{"compound": "MnAu6Cd2", "space_group": "C2/m", "method": "HSE06", "remark": "not the ground state", "heat of formation [eV atom⁻¹]": -0.22}
{"compound": "Fe₂Pd₁₂ZnHg", "space_group": "I4/mmm", "method": "PET-OMat-S (machine-learned potential)", "heat of formation [eV atom⁻¹]": -0.16}